Calculated properties

Calculations on AgCu2Al in Pmmn with PET-OMat-S (machine-learned potential) yield an average volume per atom of 13.9 Å^3/atom. Calculations on Al2Ga2Se4TeS in P1 with HSE yield a mean interatomic distance between aluminum and its 4 nearest neighbouring atoms of 2.422 angstrom. Calculations on substitutional Sn on the Al site (site 4 of 5) in orthorhombic Ca2AgAl7 in #21 (substitution level 1/21) with LDA yield a N(E) within ~0.4 eV of E_F of 0.289 states/eV per atom. Calculations on rhombohedral LaCr6S8 in #148 with PBEsol+DMFT yield a maximum PM-phase persistent d-shell moment of 0.229 μB and a largest equal-time local magnetic moment of any d shell of 1.928 μB. Calculations on neutral interstitial O in monoclinic Cu4In3AlO8 in #12 (supercell size: 32 atoms) with HSE yield a calculated occupied-unoccupied gap of 0.703 eV, a net spin magnetization integrated over the cell of 2 μB and a largest single-site spin moment (m_max) of 0.512 μB. Calculations on substitutional Cl on the O site in tetragonal MoOBr4 in #79 (substitution level 1/5) with PBEsol+DMFT yield a maximum PM-phase persistent d-shell moment of 0.549 μB and a largest equal-time local magnetic moment of any d shell of 1.783 μB. With GGA-PBEsol, we obtain for a (10-11) film of Fe4Ni (about 8 Å thick ({733} on the underlying cubic axes), with Ru for the outermost Fe) a magnetic moment per atom of 1.86 Bohr magnetons per atom. Calculations on Hf4C2SO in C2/m with vdW-DF2 yield a N(E) within ~0.4 eV of E_F of 0.264 states/eV per atom. With HSE12s, we obtain for a (001) film of ScZrBi (about 8 Å thick (on the ordered crystal's own axes), with Lu for the outermost Sc) a N(E) within ~0.2 eV of E_F of 0.553 states/eV per atom. With vdW-DF-C09, we obtain for substitutional Mn on the Ti site (3-fold site) in hexagonal Ti4AlN3 in #194 (12.5% Mn doping) (remark: doubtful: the moment doesn't fit the electron count, so bands are partly filled on this k-mesh) a net spin magnetization integrated over the cell of 0.705 μB and a largest single-site spin moment (m_max) of 0.651 μB. With LDA, we obtain for hexagonal Ca2PtAl3 in #194 a N(E) within ~0.4 eV of E_F of 0.376 states/eV per atom. With r²SCAN+rVV10, we obtain for TaNbCo in Fmmm a N(E) within ~0.2 eV of E_F of 0.834 states/eV per atom. With WC, we obtain for rhombohedral MgCu2Se2 in #166 (remark: doubtful: the gap is so narrow that the bands may be crossed or inverted) a calculated direct band gap of 0.060 eV. Calculations on orthorhombic Ba2PdZn4Ge3 in #21 with GGA-PBEsol yield a N(E) within ~0.4 eV of E_F of 0.290 states/eV per atom. With HSEsol, we obtain for substitutional Ni on the Ag site in α′-Ag3In (16.7% Ni doping) a N(E) within ~0.4 eV of E_F of 0.284 states/eV per atom. With GGA-PBEsol, we obtain for a (100)-oriented tetragonal Nb4CrN5 surface in #87 (slab thickness = 10.3 Å) a N(E) within ~0.2 eV of E_F of 0.451 states/eV per atom, a spin polarization near E_F of 13.62 % and a largest single-site spin moment (m_max) of 2.364 μB. With MACE-MPA-0 (machine-learned potential), we obtain for CoNi3 in C2/m an average volume per atom of 10.9 Å^3/atom. Calculations on a (110)-oriented cubic Cs2NaTiF6 surface in #225 (slab thickness = 9.3 Å) with LDA (remark: doubtful: it includes the strain energy of another functional's geometry) yield a γ_surf of 0.52 J m-2. With WC, we obtain for a (010) surface slab of MgCdHgS3 (approximately 8 Å in thickness, {100}-oriented in the parent tetragonal frame, selenium in place of the outermost sulfur) an ionisation energy of 5.50 eV. Calculations on trigonal NaTi2Cl6 in #162 with r²SCAN yield a largest single-site spin moment (m_max) of 1.258 μB. Calculations on Pd substituting for Cu in Ca4Cu in Pm-3m (1 in 8) with r²SCAN (remark: doubtful) yield an energy of substitution of -1.64 eV. Calculations on cubic ZrCoBi in #216 with r²SCAN yield an incompressibility of 130 GPa. Calculations on a (11-20)-oriented rhombohedral KLuO2 surface in #166 (slab thickness = 6.7 Å) with GGA-PBEsol yield an electron affinity (EA) of 1.45 eV. With GGA-PBEsol, we obtain for substitutional Se on the Te site (site 2 of 5) in tetragonal La4SbTe7 in #115 (substitution level 1/14) (remark: doubtful) a N(E) within ~0.4 eV of E_F of 0.208 states/eV per atom.